{"compound": "orthorhombic InAg₂", "space_group": "Pnma", "method": "DFT (PBEsol)", "computed band gap Eg [eV]": 0.00}
{"compound": "trigonal ZnPt₂Ge₂(112̄0) surface", "space_group": "P3̄m1", "system": "8.6 Å thick film", "method": "hybrid DFT (HSE06)", "computed band gap Eg [eV]": 0.00}
{"compound": "Zr2V3Ru", "space_group": "P63/mmc", "method": "hybrid DFT (HSE06)", "computed band gap Eg [eV]": 0.00}
{"compound": "tetragonal Ir₄CaSi₂(001) surface", "space_group": "P4₂/mnm", "system": "5.7 Å thick film", "method": "hybrid DFT (HSE06)", "computed band gap Eg [eV]": 0.00}
{"compound": "tetragonal SnCdK₂S₄(001) surface", "space_group": "I4̄2m", "system": "16.8 Å thick film", "method": "hybrid DFT (HSE06)", "computed band gap Eg [eV]": 1.06, "expt.": "bulk SnCdK2S4 (monoclinic): band gap = 2.2 eV"}
{"compound": "monoclinic ZnRh₂La₂(001) surface", "space_group": "C2/c", "system": "11.5 Å thick film", "method": "r2SCAN+D3(BJ)", "computed band gap Eg [eV]": 0.00}
{"compound": "Ag3In", "space_group": "P63/mmc", "method": "hybrid DFT (HSE06)", "computed band gap Eg [eV]": 0.00}
{"compound": "SnAg₅Au₆", "system": "(010) surface slab, approximately 9 Å in thickness, {11-20}-oriented with respect to the parent hexagonal axes", "method": "hybrid DFT (HSE06)", "computed band gap Eg [eV]": 0.00}